Computed values

Co4PtSi5 (P4/m); HISS; average DOS within approximately ±0.2 eV of the Fermi level 0.225 states/eV per atom; degree of spin polarisation around E_F -30.63 %; maximum local spin moment 0.923 μB
Mn6GaGe (P4/mmm), under biaxial strain of -1% in the (100) plane; r²SCAN; atomic volume 13.2 Å³/atom
Pd2Ni (P-3m1); vdW-DF2; total magnetic moment per atom 0.49 Bohr magnetons per atom
Hg3GeO4 (P1); rev-vdW-DF2; effective mass of electrons 0.60 m₀